First-principles data

## diamond cubic Si (Fd-3m), Fe on Si's site, charge +1, spin 3/2, about Cs symmetry, nucleus: Si with 4 Si at 2.36 to 2.37 Å, 5.98 Å from the atom with the most spin, mean of 2 alike
PBEsol on HSE06 geometries results
remark: not fully relaxed; another electronic state than HSE06's; may be spin-contaminated; not a gapped ground state in this method; sensitive to the k-mesh
net spin on the atom (in its Voronoi cell): -0.004 electrons